DFT results

amorphous InGaZnO4 generated with a cooling rate of 3 K/ps, H atom (neighbours In at 2.02 Å (which has 5 O), Ga at 2.13 Å (5 O); nearest O at 2.24 and 2.34 Å) with the most spin in its sphere at interstitial H (charge 0; as H on metal; nearest metals In at 2.0 Å, Ga at 2.1 Å, Ga at 2.7 Å, Ga at 2.7 Å and In at 2.8 Å)
functional: HSE06 on r²SCAN geometries
remark: a learned potential made the glass; the structure isn't a minimum in HSE06; this form is never the stable one in HSE06
isotropic ¹H hyperfine coupling: 1121 MHz
principal ¹H hyperfine value (smallest in size): 1116 MHz
principal ¹H hyperfine value (middle in size): 1120 MHz
principal ¹H hyperfine value (largest in size): 1129 MHz